{"compound": "densified a-SiO2", "system": "one NO molecule, permeation bottleneck of one glass cell, within a ring comprising 8 silicon and 8 oxygen atoms, nearest atom of the undisturbed matrix 2.05 Å from the centre, shortest contact 2.46 Å, O to O", "method": "transition-state theory on r²SCAN+rVV10", "remark": "not checked against measurements; the glass is a bond-switching model; the search can miss sites where the gas takes an electron or reacts; uncertain by an order of magnitude or more; a real film may be far more permeable", "log10 of the permeability in mol/(m s Pa) (that cell's, dilute gas, 25 °C)": -43.0, "log10 of the permeability in mol/(m s Pa) (that cell's, dilute gas, 200 °C)": -32.9, "log10 of the permeability in mol/(m s Pa) (that cell's, dilute gas, 400 °C)": -27.8, "log10 of the permeability in mol/(m s Pa) (that cell's, dilute gas, 900 °C)": -22.5}
{"compound": "am-InGaZnO4", "system": "O atom (neighbours Ga at 1.87 Å (which has 4 O), Zn at 1.90 Å (3 O), Zn at 1.99 Å (4 O), In at 2.36 Å (5 O); 2.94 Å from the defect) at an O vacancy (charge +2; the missing O was bonded to 1 Ga and 2 Zn; nearest metals Zn at 2.6 Å, Zn at 2.8 Å, Zn at 2.9 Å, Ga at 2.9 Å and Ga at 3.5 Å)", "method": "r²SCAN", "remark": "such values missed their lab check; a learned potential made the glass", "quadrupole coupling C_Q of ¹⁷O [MHz]": 2.23, "field-gradient asymmetry η": 0.40}
{"compound": "alpha-tellurium dioxide", "system": "Si_i defect", "method": "HSE", "remark": "this charge state isn't settled", "distance from the Si atom to its nearest neighbour, O (charge +4) [Å]": 1.62, "distance from the Si atom to its nearest neighbour, O (charge +3) [Å]": 1.62, "distance from the Si atom to its nearest neighbour, O (charge +2) [Å]": 1.61, "distance from the Si atom to its nearest neighbour, O (charge +1) [Å]": 1.61}
{"compound": "hydroxylated TiO2 (anatase) (001), 4.7 terminal OH/nm^2", "system": "reaction O-H* + (O)2Ti(OiPr)2* → (O)3Ti(OiPr)* + iPrOH (later ligand exchange; following O-H* + Ti(OiPr)4 → O-Ti(OiPr)3* + iPrOH and then O-H* + O-Ti(OiPr)3* → (O)2Ti(OiPr)2* + iPrOH; the grafted Ti is bonded to two O of the surface), 1.28 nm² surface cell", "method": "ωB97M-V//r²SCAN+rVV10", "remark": "not checked against measurements; may be largely strain", "reaction energy (to the separated products) [eV]": 1.02, "reaction energy (to the adsorbed products, before desorption) [eV]": 0.37, "desorption energy of the gaseous product [eV]": 0.65}
{"compound": "a-In–Ga–Zn–O with cation ratio In:Ga:Zn = 3:1:1", "system": "In atom (bonded to 6 O at 2.11 to 2.34 Å), quenched structure 4, no defects", "method": "HSE06 on r²SCAN geometries", "remark": "such values missed their lab check, which had only other elements; a learned potential made the glass; the sign means little, as η is near 1", "quadrupole coupling C_Q of ¹¹⁵In [MHz]": -182}
{"compound": "the reaction Cu(hfac)(cod)* + H* → Cu(cod)* + Hhfac* on Al-terminated θ-CuAl2(001)", "system": "Hhfac: hexafluoroacetylacetone (enol), cod: 1,5-cyclooctadiene, hfac: hexafluoroacetylacetonate", "method": "rev-vdW-DF2", "remark": "this method missed its lab check; a bond is so stretched that an adsorbate may be little more than its pieces; the barrier may be far too high, as the path may not begin at the reactant's lowest pose; only an estimate, as no saddle converged", "activation barrier from the separately adsorbed reactants [eV]": 0.75}
{"compound": "an O vacancy near the interface of amorphous SiO2 on amorphous InGaZnO4", "system": "1.3 Å into the amorphous InGaZnO4 from interface 1, at a site bonded to 1 Ga + 2 In", "method": "r²SCAN", "remark": "one site in one model; one charge is only metastable; the glass itself may hold the carrier; not converged with the cell's size; a lower structure may be missing; the same calculation in HSE06 missed its lab check", "transition level above valence band of amorphous InGaZnO4 (+2/0) [eV]": 1.86}
{"compound": "wurtzite GaN", "space_group": "P63mc", "system": "interstitial H next to interstitial H, charge 0, atom: N with 4 Ga at 1.94 to 1.98 Å, 2.2 Å from the defect", "method": "r²SCAN", "Bader charge of N (ground state) [e]": -1.61, "change in the Bader charge of N (from the perfect crystal) [e]": 0.00}
{"compound": "an isolated pair of neutral Sr and Hf atoms", "system": "lowest electronic state found, head-on collision, by centre-of-mass energy", "method": "scalar-relativistic r²SCAN", "remark": "not checked against measurements", "distance of closest approach (at 300 eV) [Å]": 0.934, "distance of closest approach (at 1000 eV) [Å]": 0.689, "distance of closest approach (at 3000 eV) [Å]": 0.510}
{"compound": "N occupying the oxygen site in amorphous 1:4:1 In-Ga-Zn oxide", "system": "O site with Ga–O = 1.91 Å, Zn–O = 1.92 Å and In–O = 2.44 Å before defect formation", "method": "r²SCAN", "remark": "a learned potential made the glass; not checked against measurements, and a related check on crystals missed; a single hole may be bound too weakly; one site in one model", "transition level below conduction band (+1/0) [eV]": 0.99, "transition level below conduction band (0/-1) [eV]": 0.73, "transition level above valence band (+1/0) [eV]": 0.99, "transition level above valence band (0/-1) [eV]": 1.25}
{"compound": "amorphous HfO2 with 6.7 OH per nm²", "system": "reaction [C4H12NSi]* + Ru(tmm)(CO)3 → [C4H12NSi]Ru(tmm)(CO)2* + CO (Ru(tmm)(CO)3 = tricarbonyl(trimethylenemethane)ruthenium) at a full inhibitor layer of bis(dimethylamino)dimethylsilane (bound by SiMe2(NMe2)2 + H* → SiC4H12N* + C2H7N; 1.7 per nm²), less one molecule per cell,, 1.19 nm² cell", "method": "r²SCAN+rVV10", "remark": "not checked against measurements; an unconfirmed saddle; one patch of a glass that a learned potential made", "transition-state energy (relative to the separated reactants) [eV]": 1.61, "activation barrier (from the adsorbed state) [eV]": 2.53}
{"compound": "bare Ru(0001) slab", "system": "C atom (in C5H7CuO2; bonded to O and 2 C; one of 2 alike) of the adsorbed product of the step Cu(acac)2 → Cu(acac)* + acac*, 0.99 nm⁻² coverage", "method": "r²SCAN ΔSCF on r²SCAN+rVV10 geometries", "remark": "its lab check passed, but had no case like this; the product may have lower forms", "core-level C 1s binding energy (from the Fermi level, calibrated to one measured line) [eV]": 285.79}
{"compound": "the gas-phase dissociative ionization e⁻ + 1-C6H12 → CH2CHCH2CH2CH2⁺ (rearranged) + CH3 + 2 e⁻", "system": "parent molecule: 1-hexene", "method": "CCSD(T)//ωB97X-D3(BJ)", "thermochemical threshold energy at 0 K [eV]": 10.60}
{"compound": "m-zirconium oxide", "system": "Ge_Zr–Cl_O center, O site (3 × Zr, 2.05–2.16 Å), q = +1", "method": "r²SCAN", "Bader charge of O (mean over 2 atoms 2.1 Å from the defect's centre) [e]": -1.30, "Bader charge of O (one atom 2.2 Å from the defect's centre) [e]": -1.34, "Bader charge of O (one atom 2.4 Å from the defect's centre) [e]": -1.33, "Bader charge of O (one atom 2.7 Å from the defect's centre) [e]": -1.29, "Bader charge of O (one atom 3.0 Å from the defect's centre) [e]": -1.35, "Bader charge of Zr (one atom 3.2 Å from the defect's centre) [e]": 2.67}
{"compound": "the reaction CH2CHCH2* + O* → CH2CHCH* + OH* on Ir(211)", "method": "harmonic transition-state theory on rev-vdW-DF2", "remark": "this method missed its lab check on barriers", "log10 of the forward rate constant in s⁻¹ (200 °C, per site at unit coverages)": -4.2, "log10 of the forward rate constant in s⁻¹ (300 °C, per site at unit coverages)": -1.2, "log10 of the forward rate constant in s⁻¹ (400 °C, per site at unit coverages)": 0.9, "log10 of the backward rate constant in s⁻¹ (300 °C, per site at unit coverages)": 0.9}
{"compound": "restructured amorphous Al2O3 bearing OH groups, of which 5.4 per nm² have been replaced with bromine", "system": "reaction OH(surface) + 1/2 Br2(g) → Br(surface) + 1/2 O2(g) + 1/2 H2(g), 1.11 nm² surface cell", "method": "RPBE//r²SCAN+rVV10", "remark": "not checked against measurements; a rebuilt layer, which a real surface needn't reach; one patch of a glass that a learned potential made", "mean reaction energy (from zero up to this coverage) [eV]": 1.91}
{"compound": "anatase TiO2 with 1 In for Ti and 1 V for Ti in 8 formula units", "system": "lowest arrangement found, stress-free", "method": "LDA", "remark": "the same calculation in r2SCAN+rVV10 missed its lab check; these methods wrongly put other TiO2 phases below rutile", "energy relative to the rutile phase [meV per formula unit]": 6.2}
{"compound": "Ge–H bond oxidation by peracetic acid (PAA) in water for the GeH(SiH3)2-H cluster model of SiGe", "system": "concerted oxidation with 3 additional explicit waters, etchant concentration 1 mol L⁻¹", "method": "r²SCAN-D4/SMD//B3LYP-D4", "remark": "this method missed its lab check; B3LYP-D4 and ωB97M-V disagree, so the saddle may be misplaced; ωB97M-V's barriers for Ge and SiGe are far above those from measured etch rates", "Gibbs energy barrier at 25 °C (largest rise from the reactants or any minimum reached first) [kJ/mol]": 69.3, "log10 of the Eyring rate per bond in s⁻¹ (25 °C, 1 mol/L of etchant)": 0.6}
{"compound": "removal of one fluorine atom from an isolated SiF3(OSiH3) molecule to leave SiF2(OSiH3)", "method": "ωB97M-V//ωB97X-D3(BJ)", "remark": "not checked against measurements", "bond dissociation energy at 0 K [eV]": 7.06}
{"compound": "ZrSi2", "space_group": "Cmcm", "system": "P on Si's site, the 4c Si site whose nearest neighbor is Si at 2.60 Å", "method": "PBEsol + defect scattering theory", "remark": "not checked against measurements", "residual resistivity in the dilute limit (averaged over directions) [μΩ cm per at.%]": 5.39}
{"compound": "bare Mo(110)", "system": "reaction MoO2Br2 → MoOBr2* + O* at a full inhibitor layer of acetylacetone (enol) (bound by Hacac → C5H7O2* + ½ H2; 3.3 per nm²), 1.54 nm² cell", "method": "r²SCAN+rVV10", "remark": "not checked against measurements", "reaction energy (from the separated reactants to the adsorbed products) [eV]": -1.77}
{"compound": "Ca/Nb co-substituted Pca2₁ HfO2 (Ca on 3.12% of cation sites, Nb on 6.25% of cation sites)", "system": "fully relaxed, single Hf29Nb2CaO64 SQS", "method": "LDA", "remark": "not checked against measurements", "lattice constant a [Å]": 5.184, "lattice constant b [Å]": 4.976, "lattice constant c [Å]": 4.999}
{"compound": "fluorinated wurtzite ZnO (10-10) surface with an F coverage of 11.9 nm⁻²", "system": "reaction Zn(OCH3)* + F* + CH3OH(g) → Zn(OCH3)2* + HF(g) at a top Zn atom (originally bonded to 4 F and 1 O), 1.34 nm² surface cell", "method": "HSE06-D3(BJ)//r²SCAN+rVV10", "remark": "not checked against measurements; the surface is metastable, as it has a lower form", "reaction energy of the ligand's uptake [eV]": 0.10}
{"compound": "monoclinic (P21/c) ZrO2 with Er on 6.25% of the cation sites and compensating vacancies on 1.56% of the O sites", "system": "clamped to the polar phase's (111) plane at +2% biaxial strain, in its own lowest orientation, one quasi-random Zr30Er2O63 cell", "method": "r²SCAN+rVV10", "remark": "not checked against measurements", "mean static permittivity (at fixed strain)": 20.7, "static permittivity normal to the film (at fixed strain, with its long axis at about 55° to the film's normal, its twofold axis at about 55° to the film's normal and the normal within its obtuse angle)": 21.3, "mean optical permittivity": 4.94, "lowest principal static permittivity (at fixed strain)": 18.0, "middle principal static permittivity (at fixed strain)": 21.8, "highest principal static permittivity (at fixed strain)": 22.3}
{"compound": "gaseous InCl(NH3)", "system": "name: amminechloroindium", "method": "binary-encounter-Bethe (BEB) theory on Hartree-Fock orbitals with an ωB97M-V threshold", "remark": "not checked against measurements", "electron-impact ionization rate coefficient (Maxwellian electrons, kT = 2 eV) [m³/s]": 5.4e-16, "electron-impact ionization rate coefficient (Maxwellian electrons, kT = 3 eV) [m³/s]": 3.6e-15, "electron-impact ionization rate coefficient (Maxwellian electrons, kT = 5 eV) [m³/s]": 1.9e-14, "electron-impact ionization rate coefficient (Maxwellian electrons, kT = 10 eV) [m³/s]": 8.6e-14}
{"compound": "the Au-rich antiphase boundary on (1 1 1) with displacement vector 1/2[1 0 0] in fluorite AuAl2", "method": "r²SCAN", "excess volume per area (against the perfect crystal with as many atoms) [Å]": -0.29, "shortest Al-Al distance [Å]": 2.98, "shortest Al-Au distance [Å]": 2.55, "shortest Au-Au distance [Å]": 3.26}
{"compound": "native copper oxide modeled as Cu2O(100) with 5.6 bridging OH nm⁻²", "system": "methoxo(methyl)bis(methylcyclopentadienyl)hafnium adsorbed, 1.43 nm² supercell", "method": "rev-vdW-DF2//r²SCAN+rVV10", "remark": "not checked against measurements", "molecular adsorption energy (negative if bound) [eV]": -0.93}
{"compound": "the Al adatom on Al-terminated L12 Al3Lu(110)", "system": "ideal cut, lowest-energy termination", "method": "r²SCAN + transition-state theory with r²SCAN vibrations", "remark": "this method missed its lab check on pure metals' adatoms; this ideal face wouldn't be stable in equilibrium", "log10 of the defect's own diffusion coefficient in cm²/s at 300 °C (across [001])": -8.9}
{"compound": "anatase TiO2 with 1 P for Ti and 1 N for O in 8 formula units", "system": "lowest arrangement found, stress-free, space group P1", "method": "HSE06 on r²SCAN+rVV10 geometries", "remark": "not checked against measurements", "calculated band gap [eV]": 3.46}
{"compound": "gaseous InH2(NH2)", "system": "name: amidodihydridoindium", "method": "CCSD(T)//ωB97X-D3(BJ)", "remark": "not checked against measurements", "vertical ionization energy [eV]": 9.28, "adiabatic ionization energy [eV]": 8.63, "adiabatic electron affinity [eV]": 0.33, "anion vertical detachment energy [eV]": 1.01}
{"compound": "a-In–Ga–Zn–O with cation ratio In:Ga:Zn = 1:1:2", "system": "In atom (with a share of the trapped electrons; neighbours O at 2.12, 2.20, 2.35, 2.39 and 2.44 Å; nearest metal In at 2.74 Å; 2.7 Å from the defect) at interstitial H (charge -1; as a hydroxyl; nearest metals Ga at 2.4 Å, In at 2.7 Å, In at 2.8 Å, Zn at 3.0 Å and In at 3.0 Å)", "method": "HSE06 on r²SCAN geometries", "remark": "such values missed their lab check, which had only other elements; a learned potential made the glass; it may ionize in a larger cell; metals trap two of the electrons, and in HSE06 such forms are almost never as stable as charge +1; includes a lasting rearrangement of the glass", "quadrupole coupling C_Q of ¹¹⁵In [MHz]": -337, "field-gradient asymmetry η": 0.65}
{"compound": "cerium-doped Hf0.5Zr0.5O2 in the polar Pca2_1 phase, Ce on 25% of cation sites", "system": "zero pressure, single Hf12Zr12Ce8O64 SQS realization, lowest switching path found with all atoms free to move independently, 32 f.u.", "method": "r²SCAN+rVV10", "remark": "the saddle is unconfirmed", "volume per cation site (at the transition state) [Å³]": 35.26, "calculated band gap (at the transition state) [eV]": 2.35}